Computed values

At the DFT (PBEsol) level, Ca2PI in R-3m, No. 166 (remark: without LO-TO splitting) shows a highest phonon wavenumber at q = 0 (without LO–TO splitting) of 255 cm-1.
According to r²SCAN+D3(BJ), WSeS in P-3m1, No. 164 (4 + 4 superlattice) has an orientation-averaged phonon thermal conductivity at room temperature of 71.28 W/m·K, a lattice contribution to the thermal conductivity normal to the c axis at room temperature of 106.2 W/m·K and a Tr(κL)/3 at room temperature with zero isotopic mass variance of 89.19 W/m·K.
At the PET-MAD-S 1.6 (machine-learned potential) level, alpha-SnS (-2.25% uniaxial strain along [010], other dimensions held) shows a lowest zone-center optical phonon frequency (negative if imaginary) of 33.40 cm-1.
At the MEAM (force field) level, B19 VPt (+1.6% uniaxial strain along [010]) shows an E(ε) − E(0) of 7.714 meV/atom and a uniaxial stress (+ tensile, − compressive) of 11.97 GPa.